DFT results

compound	space group	case	functional	formation energy [eV per atom]
RbAg$_{5}$Se$_{3}$	P4/nbm	-	r2SCAN+rVV10	-0.38
MnFeIrO$_{4}$	Imma	-	r²SCAN	-1.40
KFeHgAs	P4/nmm	-	r²SCAN	-0.34
HfFe$_{6}$Ga$_{6}$	C2/m	-	r²SCAN	-0.23
TlRhSn2S6	P-31m	-	r2SCAN+rVV10	-0.59
Cu$_{3}$Cd$_{2}$Sn	P6$_{3}$/mmc	-	r²SCAN	0.07
defect chalcopyrite ZnAl$_{2}$Se$_{4}$	-	-	r2SCAN+rVV10	-0.98
Mn$_{2}$RuPd$_{9}$	Cmmm	-	r²SCAN	-0.20
LuNbPd$_{2}$Sn$_{2}$	I$\bar{4}$2d	-	r²SCAN	-0.67
SrFeTeO$_{6}$	C2	-	r2SCAN+U	-1.83
GaNbBr$_{8}$	Cmcm	no spin	r2SCAN+rVV10	-0.97
MgTiF$_{6}$	R$\bar{3}$	-	r²SCAN	-3.77